DFT results

* aqueous HO2⁻, singlet, protonated at O; ligand, in any protonation state: peroxide: B3LYP-D4/C-PCM with 12 explicit outer waters average number of hydrogen bonds donated to outer-sphere water molecules 1, average number of hydrogen bonds accepted from outer-sphere water molecules 4.7
* aqueous C4H15N3²⁺, singlet, protonated at amine N ×2; ligand, in any protonation state: diethylenetriamine: B3LYP-D4/C-PCM with 12 explicit outer waters average number of hydrogen bonds donated to outer-sphere water molecules 4.7, average number of hydrogen bonds accepted from outer-sphere water molecules 0.7
* aqueous C7H6O2, singlet, protonated at carboxyl O; ligand, in any protonation state: benzoate: B3LYP-D4/C-PCM with 12 explicit outer waters average number of hydrogen bonds donated to outer-sphere water molecules 1, average number of hydrogen bonds accepted from outer-sphere water molecules 1.7